DFT results

1. Ir (Fm-3m), N trapped at a vacancy, N next to 3 Ir: DFT-r2SCAN Bader charge of N -0.70 e, Bader volume of N 9.0 Å³
2. hexagonal Ru (P6₃/mmc), step along the [12̄10] direction, of the type produced by an offcut toward (101̄0), on the (101̄1)-oriented surface, (202̄1) vicinal slab, no reconstruction, step height 1 layer, terrace width 8.5 Å, short first interlayer spacing on the terrace, lowest-energy step-edge termination (PBEsol), minimum coordination number 8 at Ru: DFT-PBEsol (remark: the same calculation in r2SCAN+rVV10 missed its lab check; depends on the convention for the terraces' area, here their perpendicular projection) step formation energy per period 300 meV, step formation energy per length 111.5 meV/Å